Computed values

Crystal, System, Functional, Remark, "ΔE_removal at the most favorable site found, with any ligands drawn from the surface [eV]"
"initially bare AlN(10-10), after adsorbing 3.2 HF per nm²", "removal of one surface atom as AlF3(g), 0.93 nm² cell", rev-vdW-DF2//r2SCAN+rVV10, not checked against measurements; an upper bound, 6.96
"restructured amorphous InGaZnO₄ bearing OH groups, of which 6.9 per nm² have been replaced with bromine", "removal of one surface atom as GaBr3(g), 1.16 nm² supercell", rev-vdW-DF2//r2SCAN+rVV10, "not checked against measurements; a rebuilt layer, which a real surface needn't reach; an upper bound; one patch of a glass that a learned potential made", 2.96
"Si(100) slab with F surface coverage of 3.4 atoms per square nanometre, built from the bare p(2×2) surface with buckled dimers", "removal of one surface atom as SiF4(g), 1.18 nm² supercell", r2SCAN+rVV10, not checked against measurements; an upper bound, 4.25
"I-covered Ag(111) at a coverage of 10.4 I atoms/nm², starting from the clean surface", "removal of one surface atom as Ag(g), 0.86 nm² supercell", RPBE//r2SCAN+rVV10, "not checked against measurements; a rebuilt layer, which a real surface needn't reach; an upper bound", 1.87
"F-covered Mo(110) at a coverage of 7.2 F atoms/nm², starting from the clean surface", "removal of one surface atom as MoF6(g), 0.84 nm² supercell", RPBE//r2SCAN+rVV10, not checked against measurements; an upper bound, 6.30
"initially bare Cu(111), after adsorbing 6.1 H per nm²", "removal of one surface atom as Cu(g), 0.66 nm² cell", RPBE//r2SCAN+rVV10, not checked against measurements; an upper bound, 3.70
"initially bare GaAs(110), after adsorbing 5.9 Cl per nm²", "removal of one surface atom as GaCl(g), 1.35 nm² cell", HSE06//r2SCAN+rVV10, "not checked against measurements; a rebuilt layer, which a real surface needn't reach; an upper bound", 2.10
"fluorinated monoclinic-phase HfO₂(1̄11) in a rearranged configuration carrying F, with O atoms replaced at an areal density of 0.8 nm⁻², each by 2 F", "removal of one surface atom as HfF4(g), 1.31 nm² supercell", HSE06//r2SCAN+rVV10, "not checked against measurements; a rebuilt layer, which a real surface needn't reach; an upper bound", 2.03
"H-covered Al(100) at a coverage of 3.1 H atoms/nm², starting from the clean surface", "removal of one surface atom as AlH3(g), 1.27 nm² supercell", r2SCAN+rVV10, not checked against measurements; an upper bound, 2.12
"monolayer MoS2, after replacing 2.9 S per nm² by Cl", "removal of one surface atom as SCl2(g), 1.40 nm² cell", HSE06//r2SCAN+rVV10, not checked against measurements; an upper bound, 5.65
"initially bare bixbyite Y2O3(111), after adsorbing 4.6 HCl per nm²", "removal of one surface atom as H2O(g), 1.94 nm² cell", rev-vdW-DF2//r2SCAN+rVV10, "not checked against measurements; a rebuilt layer, which a real surface needn't reach; an upper bound", 1.22
pristine InP(110) after adsorption of 2.0 HCl/nm², "removal of one surface atom as PCl3(g), 1.47 nm² supercell", RPBE//r2SCAN+rVV10, not checked against measurements; an upper bound, 3.74
Cl-terminated Si₀.₅Ge₀.₅(100)-(2×1) (one Cl per dimer atom) after adsorption of 19.6 O atoms/nm², "removal of one surface atom as GeCl(g), 1.23 nm² supercell", RPBE//r2SCAN+rVV10, "not checked against measurements; a rebuilt layer, which a real surface needn't reach; an upper bound; one random arrangement of the alloy", 4.23
"rearranged form of bare C54-TiSi2(001), after adsorbing 15.3 H per nm²", "removal of one surface atom as Ti(g), 1.57 nm² supercell", r2SCAN+rVV10, "not checked against measurements; a rebuilt layer, which a real surface needn't reach; an upper bound", 6.86
"hydroxylated rutile SnO2(110), with 4.7 terminal OH and 4.7 bridging OH per nm², after adsorbing 6.2 HF per nm²", "removal of one surface atom as SnF4(g), 1.29 nm² cell", r2SCAN+rVV10, not checked against measurements; an upper bound; sensitive to the slab's thickness, 5.88
initially clean bixbyite In₂O₃(111) after adsorption of 3.4 HF/nm², "removal of one surface atom as H2O(g), 1.78 nm² supercell", r2SCAN+rVV10, "not checked against measurements; a rebuilt layer, which a real surface needn't reach; an upper bound", 1.35
initially clean TiN(100) after adsorption of 5.6 F atoms per nm², "removal of one surface atom as TiF4(g), 0.71 nm² supercell", rev-vdW-DF2//r2SCAN+rVV10, not checked against measurements; an upper bound, 4.04
"hydroxylated (0001) surface of α-quartz SiO₂, initially with 9.7 geminal silanol groups nm⁻², after adsorbing 4.2 HCl nm⁻²", "removal of one surface atom as H2O(g), 1.44 nm² supercell", RPBE//r2SCAN+rVV10, not checked against measurements; an upper bound, 0.68
"hydroxylated anatase TiO2(001), with 4.7 terminal OH per nm², after adsorbing 0.8 HF per nm²", "removal of one surface atom as H2O(g), 1.28 nm² cell", RPBE//r2SCAN+rVV10, "not checked against measurements; a rebuilt layer, which a real surface needn't reach; an upper bound", 0.22
"Ge(100) slab with O surface coverage of 6.3 atoms per square nanometre, built from the bare p(2×2) surface with buckled dimers", "removal of one surface atom as Ge(g), 1.28 nm² supercell", RPBE//r2SCAN+rVV10, "not checked against measurements; a rebuilt layer, which a real surface needn't reach; an upper bound", 4.20
3.7 HF per nm² adsorbed on hydroxylated wurtzite ZnO(0001) with 5.6 bridging OH per nm², "removal of one surface atom as ZnF2(g), 1.08 nm² supercell", HSE06//r2SCAN+rVV10, "not checked against measurements; a rebuilt layer, which a real surface needn't reach; an upper bound; the polar slab has an unscreened field", 3.88
"hydroxylated monoclinic ZrO2(-111), with 4.5 bridging OH per nm², after adsorbing 0.8 HF per nm²", "removal of one surface atom as H2O(g), 1.33 nm² cell", RPBE//r2SCAN+rVV10, "not checked against measurements; a rebuilt layer, which a real surface needn't reach; an upper bound", 0.60
"initially bare Pt(111), after adsorbing 11.2 H per nm²", "removal of one surface atom as PtH(g), 0.80 nm² cell", r2SCAN+rVV10, not checked against measurements; an upper bound, 5.66
amorphous Al₂O₃ with 2.7 oxygen atoms per nm² of its clean surface exchanged for fluorine at 2 F per O, "removal of one surface atom as AlF3(g), 1.11 nm² supercell", RPBE//r2SCAN+rVV10, "not checked against measurements; a rebuilt layer, which a real surface needn't reach; an upper bound; one patch of a glass that a learned potential made; the slab may be too thin", 3.52